formula & symmetry & method & bulk modulus B [GPa] \\
\hline
InLuO$_{3}$ & P6$_{3}$cm & r2SCAN+rVV10 & 170 \\
NeP$_{2}$ & P-3m1 & r2SCAN+D4 & 19 \\
NbMnLaCaO$_{6}$ & Pc & r2SCAN+U & 150 \\
Na2Pb3S4 & C2/m & r2SCAN+rVV10 & 23 \\